First-principles data

[r²SCAN] Co4Mn2SiP in P4/mmm, tetragonal: density ρ = 7.73 g cm⁻³, energy relative to the most stable decomposition products = 58 meV atom⁻¹, E_coh = 4.60 eV per atom, Fermi-level density of states = 0.23 per eV per atom